First-principles data

When Ca2MgSi2O7 (P21/c) is calculated with r²SCAN, the electron Fröhlich parameter αe is 3.20, the electron polaron binding energy is 175 meV, the electron polaron mass is 0.93 mₑ, the Fröhlich polaron coupling constant for holes is 9.19 and the effective LO phonon energy ħω_LO is 52 meV.

When LaBiO3 (C2/c) is calculated with r²SCAN, the electron Fröhlich parameter αe is 3.09, the electron polaron binding energy is 130 meV, the electron polaron mass is 1.3 mₑ and the effective LO phonon energy ħω_LO is 40 meV.